With r2SCAN, we obtain for orthorhombic Zr2MnCu in Immm, No. 71 (+3% isotropic strain within the (001) plane) a maximum distance from Cu to its first-shell neighbors of 3.320 Å and a (001) out-of-plane strain of -2.692 %.

With TM, we obtain for tetragonal LaIrSiP in P4/nmm, No. 129 a ΔH_f of -1.2 eV per atom.

Calculations on Mg4VO5 in I4/m (spins up-up-down) with AM05 yield a max. atomic spin moment m_s of 2.086 μ_B and an E − E(FM start) of -68.78 meV per V atom.

With r2SCAN+SOC, we obtain for orthorhombic Ag9Pt in Pmmm, No. 47 a volume of 17 A^3/atom.

Calculations on cubic MoMg6 in Fm-3m, No. 225 with PET-OMat-S (machine-learned potential) (remark: without LO-TO splitting) yield a highest Γ-point phonon frequency of 354 cm⁻¹.

With r2SCAN, we obtain for orthorhombic FePt3Ni4 in Immm, No. 71 a unit cell dimension a of 3.627 Å, a length of lattice vector b of 3.777 Å, a c of 14.85 Å, a density of 14.30 g/cm3 and a mean nearest-neighbour (NN) spacing of 2.554 Å.

With OFR2, we obtain for V6Pt7 in R-3m (remark: doubtful) an average DOS within approximately ±0.4 eV of the Fermi level of 0.948 states/eV per atom, a spin polarisation in the vicinity of the Fermi level of 21.23 % and a max. atomic spin moment m_s of 2.101 μ_B.

With PBEsol, we obtain for NbNi2Cu3Al2 in P3m1 a theoretical band gap E_g of 0.0 eV.

Calculations on tetragonal FeIr2Al3 in P4/mmm, No. 123 with MS0 yield a volume of 13 A^3/atom.

Calculations on tetragonal Ca5PdCd4 in P4/mmm, No. 123 with OFR2 (remark: doubtful: the k-mesh, or the interpolation on it, may be too coarse) yield an average DOS within approximately ±0.2 eV of the Fermi level of 0.683 states/eV per atom.

With v2-sregTM, we obtain for tetragonal Y2PdCu3Ga4 in P-4m2, No. 115 a theoretical band gap E_g of 0.0 eV.

With MGGAC, we obtain for monoclinic Rb2BaCd2Se4 in C2/m, No. 12 (remark: doubtful) a directionally averaged hole effective mass (harmonic mean) of 1.087 m_0.

Calculations on trigonal ScInPbI6 in P312, No. 149 with r2SCAN yield an elastic stiffness coefficient c13 of 9.41 GPa, an elastic stiffness coefficient c33 of 14.55 GPa, an elastic stiffness coefficient c44 of 5.95 GPa, a Poisson's ratio from the Hill-averaged bulk and shear moduli of 0.344, a longitudinal wave velocity of the polycrystalline aggregate of 2.073 km/s and a v_t (polycrystal) of 1.011 km/s.

With MS-PBEl, we obtain for rhombohedral nickel(III) sulfide (Ni2S3) in R-3m, No. 166 (at 4.5 GPa) an average DOS within approximately ±0.2 eV of the Fermi level of 0.298 states/eV per atom.

With r2SCAN, we obtain for tetragonal In3Ga2Sb4As in I-4m2, No. 119 a ΔH_f of -0.2 eV per atom.

Calculations on orthorhombic MnAu5 in Pmmn, No. 59 (ferromagnetic (010) sheets with alternating magnetization) with r2SCAN yield a theoretical band gap E_g of 0.0 eV.

Calculations on hexagonal Cu6Pd2BiSb in P-6m2, No. 187 (same cell size and shape as Cu6In2BiSb) with PBEsol+DMFT yield a largest long-lived d-shell local moment in the paramagnetic state of 0.016 μ_B, a largest equal-time local magnetic moment of any d shell of 0.593 μ_B and a quasiparticle mass enhancement 1/Z of 1.009.

With rev-vdW-DF2, we obtain for trigonal Nb2Re2S5Te3 in P3m1, No. 156 (-1% isotropic strain within the (0001) plane) a volume of 20 A^3/atom.

With r2SCAN, we obtain for tetragonal ZrNbNi2Si4 in P4mm, No. 99 a unit cell dimension a of 3.602 Å, a c of 8.910 Å, a density of 5.945 g/cm3 and a mean nearest-neighbour (NN) spacing of 2.455 Å.

With optPBE-vdW, we obtain for trigonal Li3AgLu4Se8 in P-3m1, No. 164 a directionally averaged hole effective mass (harmonic mean) of 0.366 m_0.

Calculations on Nb3RuMo4 in P4/mmm with MACE-MPA-0 (machine-learned potential) yield a softest optical mode frequency at q = 0 (negative if unstable) of 57.77 cm⁻¹.

With BEEF-vdW, we obtain for trigonal BaMnWO6 in P312, No. 149 a directionally averaged hole effective mass (harmonic mean) of 1.996 m_0 and a max. atomic spin moment m_s of 2.787 μ_B.

With vdW-DF2, we obtain for monoclinic Hf10PdPt in C2/m, No. 12 a ΔH_f of -0.2 eV per atom.

Calculations on tetragonal ZnAl2GeN4 in I-42m, No. 121 with PBEsol yield a volume of 11 A^3/atom.